First-principles data

compound; space group; case; functional; remark; enthalpy of formation [eV atom⁻¹]; experiment
HfMoTiN3; Imm2, orthorhombic; -; SevenNet-0 (machine-learned potential); -; -1.3; -
Al4N3As; Amm2, orthorhombic; -; GGA-PBE; -; -0.8; -
ordered AlAs0.5Sb0.5; Cm, monoclinic; 44% unlike-species pairs, Cm ordering; PET-OMAD-S (machine-learned potential); -; -0.2; -
ordered Ni2Hf0.5Zr0.5Si2; Cmmm, orthorhombic; -; r²SCAN; doubtful: it includes the strain energy of another functional's geometry; -0.8; -
Ti3ReS7Te; P3m1, trigonal; -; rVV10; -; -1.0; -
WSnTe4; P3m1, trigonal; -; rev-vdW-DF2; -; 0.2; -
Na3AsTe4; P-421c, tetragonal; -; GGA-PBEsol; doubtful: it includes the strain energy of another functional's geometry; -0.4; -
TiGeSiO6; P2, monoclinic; -; GGA-PBEsol; -; -2.5; -
LiCaAlP2; Pmmm, orthorhombic; -; PET-OMat-S (machine-learned potential); -; -0.3; -
ScGa3O6; P-3m1, trigonal; -; MACE-MPA-0 (machine-learned potential); -; -2.4; -
BiO2 (bismuth tetroxide); I41/amd, tetragonal; -; GGA-PBEsol; -; -1.0; -
NiAg; Pm-3m; -; GGA-PBEsol; -; 0.3; -
CsPbF3 (cesium lead trifluoride); I4/mcm, tetragonal; -; r2SCAN+D3(BJ); doubtful: it includes the strain energy of another functional's geometry; -2.7; -
PtTa4C4Sn; P3m1, trigonal; -; MACE-MPA-0 (machine-learned potential); -; 0.0; -
ordered PbZr0.5Ti0.5O3; R3m, rhombohedral; -; r²SCAN; doubtful: it includes the strain energy of another functional's geometry; -2.6; -
GeSi2N4; Pm, monoclinic; -; GGA-PBEsol; -; -0.9; -
SrScCu10; P6/mmm, hexagonal; -; GGA-PBE; -; -0.1; -
Tl2SiF6 (thallium(I) hexafluorosilicate); Fm-3m, cubic; -; SCAN; -; -2.8; -
ZrSi3C4; P3m1; -; revPBE; doubtful: it includes the strain energy of another functional's geometry; -0.1; -
Zn3As2 (trizinc diarsenide); Pn-3m, cubic; -; PET-OMat-S (machine-learned potential); -; 0.0; Zn3As2 (tetragonal): formation enthalpy -134.7 kJ/mol (298 K)
B2 RuTa; -; -; GGA-PBE; -; -0.3; -
InAl5P6; P3m1, trigonal; -; r²SCAN; doubtful: it includes the strain energy of another functional's geometry; -0.7; -
NbW3S2Se6; Pm, monoclinic; -; PBE+D3(BJ); -; -0.7; -
BaAl2ZrO6; R32, rhombohedral; -; GGA-PBEsol; doubtful: it includes the strain energy of another functional's geometry; -3.1; -
SbGaAsN; I212121, orthorhombic; -; GGA-PBEsol; -; 0.1; -
Mg2Zn3S3Se2; R3m; -; revTPSS; doubtful: it includes the strain energy of another functional's geometry; -1.0; -
MnFe2; P-3m1, trigonal; -; PET-OMat-S (machine-learned potential); -; 0.1; -
Ba2ScNbO6; P4/mmm, tetragonal; -; GGA-PBEsol; -; -3.2; -
Sn2CTe6; C222, orthorhombic; -; GGA-PBE; doubtful: it includes the strain energy of another functional's geometry; 0.5; -
PtPd2NiSi4; Pm, monoclinic; -; GGA-PBE; -; -0.6; -
ordered W0.5Mo0.5Se2; P3m1, trigonal; -; SevenNet-0 (machine-learned potential); doubtful: it includes the strain energy of another functional's geometry; -0.7; -
HfSnSi2O8; I-4m2; -; GGA-PBEsol; doubtful: it includes the strain energy of another functional's geometry; -2.8; -